1. gaseous GeMeBr, name: bromo(methyl)germanium: binary-encounter-Bethe (BEB) theory on Hartree-Fock orbitals with an ωB97M-V threshold (remark: not checked against measurements) 10 eV total electron ionisation (EI) cross-section 0.233 Å², 12 eV total electron ionisation (EI) cross-section 0.925 Å², 15 eV total electron ionisation (EI) cross-section 2.61 Å², 20 eV total electron ionisation (EI) cross-section 5.29 Å², 30 eV total electron ionisation (EI) cross-section 8.56 Å², 50 eV total electron ionisation (EI) cross-section 10.7 Å²
2. transition state of the gas-phase protolysis Rh(C2H4)2Cp + HI → Rh(C2H4)2I + CpH, singlet path: ωB97X-D3(BJ) forming H–C bond length 1.28 angstrom, Mayer bond order between the bond-forming H and C atoms 0.53
3. a-Ta2O5, one H2O molecule, at one cell's bottleneck, in a ring of 6 Ta and 6 O atoms, centred 0.98 Å from the nearest atom of the undisturbed glass, closest contact H to O 1.75 Å, at the transition state: r2SCAN+rVV10 (remark: a learned potential made the glass; bonds of the glass change; for the intact gas, which may also react with the glass; a lower path may be missing; the top is approximate, as no saddle converged) harmonic vibrational frequency of the guest's 7th highest mode with the glass atoms frozen 430 cm-1, harmonic vibrational frequency of the guest's 8th highest mode with the glass atoms frozen 220 cm-1
4. the aqueous cleavage of the Si-N bond of SiH3-NHSiH3 (a cluster model of hydrogen-rich nitride or polysilazane) by acid hydrolysis with H3O⁺, 3 further explicit waters, etchant at 1 mol/L, associative path: ωB97M-V/SMD//B3LYP-D4 (remark: this method missed its lab check; no saddle was found, so a constrained structure stands in for it) free energy of the Si–O bond-forming transition state TS1 relative to the isolated reactants at 25 °C 38.9 kJ mol⁻¹, Gibbs energy of the Si–N cleavage/H-transfer transition state TS2 at 25 °C relative to the reactants at infinite separation 31.2 kJ mol⁻¹
5. gas-phase dissociative ionization e⁻ + HfCl(OEt) → HfCl + OEt⁺ (rearranged) + 2 e⁻: CCSD(T)//ωB97X-D3(BJ) (remark: not checked against measurements; the spin-orbit correction may lower a closed shell slightly too much) thermochemical threshold Eth(0 K) 11.78 eV
6. gaseous RuH2F, name: fluorodihydridoruthenium: ωB97X-D3(BJ) (remark: a species has a lower, rearranged form) harmonic vibrational frequency of mode 1 of 6 (ascending order) 514 cm-1, harmonic vibrational frequency of mode 2 of 6 (ascending order) 578 cm-1, harmonic vibrational frequency of mode 3 of 6 (ascending order) 672 cm-1, harmonic vibrational frequency of mode 4 of 6 (ascending order) 767 cm-1, harmonic vibrational frequency of mode 5 of 6 (ascending order) 2178 cm-1, harmonic vibrational frequency of mode 6 of 6 (ascending order) 2238 cm-1
7. the gas-phase dissociation POCl2 → PCl2 + O: CCSD(T)//ωB97X-D3(BJ) (remark: not checked against measurements) bond strength (BDE, 0 K) 4.80 eV
8. single Sn adatom on suspended graphene with a Stone–Wales (55-77) defect: HSE06+rVV10 on r2SCAN+rVV10 geometries (remark: not checked against measurements) Eb for penetration through the sheet, from the landing site 6.53 eV
9. neutral complex [GeF(OH)3(H2O)] in water, trigonal bipyramidal, singlet: ωB97M-V/SMD//B3LYP-D4 with no outer waters Wiberg bond order of the Ge–F bond 0.54, lowest Wiberg index between germanium and a hydroxo ligand 0.75, max Wiberg BO for Ge–hydroxo bonds 0.76, Wiberg bond order between Ge and coordinated water 0.29
10. a free-standing (-101) film of 8 cation layers cut from monoclinic (P21/c) ZrO2, with 1 HF taken up on each face per 35 Å² cell: r2SCAN+rVV10 (remark: not checked against measurements) cation layer 1–2 spacing change vs. bulk (layer 1 at surface, avg. of both sides) -5.5 %, cation layer 2–3 spacing change vs. bulk (layer 1 at surface, avg. of both sides) 3.6 %, cation layer 3–4 spacing change vs. bulk (layer 1 at surface, avg. of both sides) 0.5 %, cation layer 4–5 spacing change vs. bulk (layer 1 at surface, avg. of both sides) 0.1 %
11. zirconium–tantalum neutral-atom pair in isolation, lowest electronic state found, head-on collision, by centre-of-mass energy: scalar-relativistic MP2 (remark: not checked against measurements; lacks spin-orbit coupling, which matters here; far from CCSD(T), as second order isn't enough) internuclear separation at closest approach for E = 1 eV 1.692 angstrom, internuclear separation at closest approach for E = 3 eV 1.647 angstrom, internuclear separation at closest approach for E = 10 eV 1.539 angstrom, internuclear separation at closest approach for E = 30 eV 1.381 angstrom
12. gas-phase dissociative ionization e⁻ + Si(NH2)(NMe2) → Si(NH2) + NMe2⁺ + 2 e⁻: PBE0-D3(BJ)//ωB97X-D3(BJ) (remark: not checked against measurements; a ground state's spin is unsure; the ion is taken intact, though it has a lower isomer) thermochemical threshold Eth(0 K) 12.27 eV
13. a-Si3N4 with mixed NH2/NH termination (restructured, HCl uptake of 3.4 molecules nm⁻²), reaction HCl(g) → HCl(surface, split or whole), 1.16 nm² cell: HSE06//r2SCAN+rVV10 (remark: not checked against measurements; a rebuilt layer, which a real surface needn't reach; its edge-sharing tetrahedra may be unusually reactive; one patch of a glass that a learned potential made) mean ΔE_rxn from zero up to this coverage -1.37 eV, mean ΔE_rxn from 1.7 nm⁻² up to this coverage -1.17 eV
14. ScOs2 (P63/mmc), averaged over orientations, single crystal with fully diffuse surfaces: PBEsol + a Boltzmann size-effect model (remark: not checked against measurements; its bulk resistivity comes from a calculation that missed its lab check; the mean free path is too short for Boltzmann transport to be reliable) square-wire resistivity at 295 K and 5 nm linewidth 95.2 μΩ·cm, square-wire resistivity at 295 K and 10 nm linewidth 81.3 μΩ·cm, square-wire resistivity at 295 K and 20 nm linewidth 74.8 μΩ·cm, square-wire resistivity at 295 K and 50 nm linewidth 71.1 μΩ·cm
15. low-density amorphous InGaZnO4 (4.75 g/cm³), O atom (bonded to 2 Ga and 1 Zn at 1.83 to 2.00 Å), defect-free, quenched sample 3: r2SCAN with semicore states (remark: such values missed their lab check; a learned potential made the glass) C_Q(¹⁷O) 5.81 MHz
16. process H3PO4 + Si(OH)3(OHfF3) → P(O)(OH)2(OHfF3) + Si(OH)4 in the aqueous phase, undissociated molecules at 1 mol/L in pure water, no explicit solvent: PBE0-D3(BJ)/SMD//B3LYP-D4 (remark: checked against only a few measurements) G(products) − G(reactants) at 25 °C -3.8 kJ mol⁻¹
17. rutile TiO2 with 4 Al for Ti and 2 O vacancies in 12 formula units, lowest arrangement found, stress-free, space group Pmma, the ideal rutile cell's axes a ≤ b, single domain at 0 K and fixed strain: DFT (LDA) (remark: the same calculation in r2SCAN+rVV10 missed its lab check; undoped rutile TiO2 comes out much too soft) minimum principal static relative permittivity 19.1, middle eigenvalue of the static dielectric tensor 24.0, largest principal static dielectric constant 42.3
18. titanium nitride TiN (Fm-3m, cubic), in compression along [110], other stresses relaxed: DFT (PBEsol) (remark: past the first instability in r2SCAN) σ_true (compression positive) at compressive strain ε = 20% 121.3 GPa, σ_true (compression positive) at compressive strain ε = 22% 127.6 GPa, σ_true (compression positive) at compressive strain ε = 24% 131.9 GPa, σ_true (compression positive) at compressive strain ε = 25% 134.3 GPa, σ_true (compression positive) at compressive strain ε = 26% 132.3 GPa, σ_true (compression positive) at compressive strain ε = 26.5% 129.1 GPa
19. AlB2-type MgB2, averaged over orientations, single crystal with fully diffuse surfaces: RPBE + a Boltzmann size-effect model (remark: not checked against measurements; its bulk resistivity comes from a calculation that missed its lab check) square-wire resistivity at 295 K and 5 nm linewidth 25.8 μΩ·cm, square-wire resistivity at 295 K and 10 nm linewidth 16.4 μΩ·cm, square-wire resistivity at 295 K and 20 nm linewidth 11.4 μΩ·cm, square-wire resistivity at 295 K and 50 nm linewidth 8.41 μΩ·cm
20. CF4 adsorbed on 4H-SiC(0001), with one H on each top Si atom, coverage 1.02 per nm², intact: rev-vdW-DF2//r2SCAN+rVV10 (remark: not checked against measurements) energy of adsorption, negative when adsorption is favorable -0.12 eV
21. anatase TiO2, substitutional iron on the titanium site, charge +1, spin 3/2, about D2d symmetry, nucleus: O with 1 Fe at 1.85 Å and 2 Ti at 1.98 Å, 1.85 Å from the atom with the most spin, mean of 2 alike: PBEsol on HSE06 geometries (remark: a lower, rearranged state exists) isotropic ¹⁷O hyperfine constant A_iso -2.27 MHz, ¹⁷O anisotropic HFCC A_aniso (A∥ = A_iso + 2A_aniso) -7.28 MHz, electric quadrupole interaction constant eQV_zz/h of O-17 -3.35 MHz, Voronoi atomic spin population ρ 0.098 electrons
22. (2×1)-reconstructed Si(001) with all other surface sites left bare, band of the bend of GeH bonded to Ge and two Si (2 modes per cell) at the reacting site before the step Cl* + H* → HCl(g) (at the two atoms of one dimer (Ge-Cl and Ge-H)), 2.4 nm² cell: rev-vdW-DF2 (remark: not checked against measurements) IIR per cell (E ⊥ surface) 0.0 km/mol
23. gaseous GeCl4(NCMe), NCMe: acetonitrile: PBE0-D3(BJ) minimum Ge-Cl distance from the central atom to a ligand 2.101 angstrom, max. Ge-Cl bond length (central atom to ligand) 2.116 angstrom, Ge-N bond length (central atom to ligand) 3.869 angstrom, IAO net atomic charge on the central germanium atom 1.03 e, Bader partial charge on the Ge centre 1.99 e
24. gaseous MoCpH(CO)⁻, doublet, anion of: carbonyl(cyclopentadienyl)hydridomolybdenum: ωB97X-D3(BJ) (remark: a ground state's spin is unsure) integrated spin density on the monoatomic H ligand of the central Mo (Hirshfeld partitioning) 0.00, spin population (Hirshfeld) of coordinated CO -0.03
25. clean InP(001)-2×4 with mixed dimers, reaction H2S(g) → SH* + H* (dissociative adsorption; SH goes to the In atom and H to the P atom) at the two atoms of one dimer (bare In and bare P), 2.77 nm² cell: r2SCAN+rVV10 zero-point energy correction to the activation energy from the adsorbed state -0.08 eV, ΔZPE of the transition state relative to the separated reactants -0.04 eV, ZPE contribution to the adsorption energy of the precursor state before reaction 0.04 eV, ZPE(product) − ZPE(separated reactants) 0.04 eV
26. Hf0.5Zr0.5O2 in the tetragonal P42/nmc structure with Zn replacing 9.38% of the cations, charge-balanced by vacancies on 4.69% of the O sites, stress-free, one quasi-random Zr15Hf14Zn3O61 cell: hybrid DFT (HSE06) (remark: not checked against measurements; the tetragonal cell is distorted, and is tetragonal only on average) smallest of the three pseudocubic lattice parameters 5.075 angstrom, intermediate pseudocubic lattice parameter 5.117 angstrom, length of the longest pseudocubic cell edge 5.132 angstrom
27. bixbyite In2O3, interstitial oxygen, charge -1, spin 1/2, about C1 symmetry, nucleus: O with 4 In at 2.14 to 2.21 Å, 2.67 Å from the atom with the most spin: hybrid DFT (HSE06) (remark: this charge is never the stable one) isotropic ¹⁷O hyperfine constant A_iso -9.83 MHz, ¹⁷O anisotropic HFCC A_aniso (A∥ = A_iso + 2A_aniso) -7.84 MHz, electric quadrupole interaction constant eQV_zz/h of O-17 1.42 MHz, EFG asymmetry parameter η 0.63, Voronoi atomic spin population ρ 0.042 electrons, l = 0 projected spin population in the atom's PAW sphere 0.002 electrons
28. low quartz (SiO2), substitutional mercury on the silicon site, in its lowest form at each charge: HSEsol (remark: the supercell may bias an open shell's anisotropy; not checked against measurements) lowest principal value of the elastic dipole tensor for q = -1, EF = E_VBM (positive = expansive) 1.3 eV, middle principal elastic dipole moment at charge -1, Fermi level at VBM (sign convention: positive expands the crystal) 2.3 eV, elastic dipole tensor, max. principal value (q = -1, EF at VBM, > 0 for expansion) 9.4 eV
29. gas-phase dissociation SeCl(SMe)⁺ → SeCl⁺ + SMe: ωB97M-V//ωB97X-D3(BJ) (remark: not checked against measurements) dissociation energy at 0 K 3.12 eV
30. the gas-phase abstraction Ru(CH3)Cp(CO)2 + OH → Ru(CH2)Cp(CO)2 + H2O: ωB97X-D3(BJ) entropy change of the reaction at 298 K and 1 bar 21.3 J/(mol K), ZPE contribution to the enthalpy of reaction -3.9 kJ mol⁻¹
31. gas-phase reaction Ti(NMe2)3(iPr-amd) → Ti(NMe2)3 + iPr-amd, iPr-amd: N,N'-diisopropylacetamidinato: a collision-limit estimate on ωB97M(2)//PBE0-D3(BJ) (remark: not checked against measurements) log10 k∞ (s⁻¹), upper bound, 200 °C -22.4, log10 k∞ (s⁻¹), upper bound, 300 °C -14.7, log10 k∞ (s⁻¹), upper bound, 400 °C -9.4
32. gaseous SnH3Cl, name: chlorotrihydridotin: binary-encounter-Bethe (BEB) theory on Hartree-Fock orbitals with an ωB97M-V threshold (remark: not checked against measurements) electron energy at the ionization cross section maximum 62 eV